Simulation summary

(Zn, Hf)-codoped w-AlN with Zn on 16.7% and Hf on 16.7% of cation sites, (0001) film, -1% epitaxial strain, one Al32Zn8Hf8N48 SQS supercell, single-domain state | r²SCAN+rVV10 (remark: not checked against measurements) | C11 331 GPa | C12 153 GPa | C13 126 GPa | C33 290 GPa | C44 90 GPa
wurtzite-type GaN containing O at 12.5% of anion sites and charge-balancing cation vacancies at 4.17% of cation sites, unstrained single-domain Ga46N42O6 supercell | HSE06 (remark: not checked against measurements) | C11 329 GPa | C12 122 GPa | C13 89 GPa | C33 362 GPa | C44 91 GPa
polar orthorhombic HfO2 (space group 29) with a cation-site Ti fraction of 12.5%, film orientation (111), biaxial strain 0%, alloy model: one Hf28Ti4O64 SQS, domain state: single, tensor axes: 1 = long axis, 3 = P direction from the fluorite reference | r2SCAN (remark: not checked against measurements) | C11 259 GPa | C22 386 GPa | C33 381 GPa | C23 109 GPa | C13 51 GPa | C12 88 GPa
wurtzite Al0.75Sc0.25N with 8.33% La on the cation sublattice, (0001) film, -2% epitaxial strain, one Al32Sc12La4N48 SQS supercell, single-domain state | r²SCAN+rVV10 (remark: not checked against measurements) | C11 286 GPa | C12 159 GPa | C13 120 GPa | C33 261 GPa | C44 71 GPa
wurtzite AlN with Er on 33.3% of the cation sites, stress-free, one quasi-random Al32Er16N48 cell, single domain | r²SCAN+rVV10 (remark: not checked against measurements) | C11 267 GPa | C12 136 GPa | C13 125 GPa | C33 231 GPa | C44 81 GPa
orthorhombic Pca2₁ HfO2 with Si on 6.25% of cation sites, the dopants ordered in consecutive neighbouring cation planes perpendicular to the polar phase's b axis, σ = 0, Hf30Si2O64 simulation cell, monodomain, direction 1 = longest axis, direction 3 = +P defined from the fluorite structure | PBEsol (remark: not checked against measurements; linear only in small strains) | C11 311 GPa | C22 386 GPa | C33 388 GPa | C23 138 GPa | C13 101 GPa | C12 136 GPa
polar orthorhombic (Pca21) Hf0.5Zr0.5O2, (101) film at +1% biaxial strain, one quasi-random Hf16Zr16O64 cell, single domain, axis 1 the long one and 3 along the polarization as counted from fluorite | PBEsol (remark: not checked against measurements) | C11 356 GPa | C22 389 GPa | C33 374 GPa | C23 124 GPa | C13 106 GPa | C12 133 GPa
vacancy-compensated Mg-doped Pca2₁ HfO2, Mg on 3.12% of cation sites and vacancies on 1.56% of O sites, film orientation (001), biaxial strain -3%, alloy model: one Hf31MgO63 SQS, domain state: single, tensor axes: 1 = long axis, 3 = P direction from the fluorite reference | PBEsol (remark: not checked against measurements) | C11 462 GPa | C22 393 GPa | C33 431 GPa | C23 163 GPa | C13 151 GPa | C12 217 GPa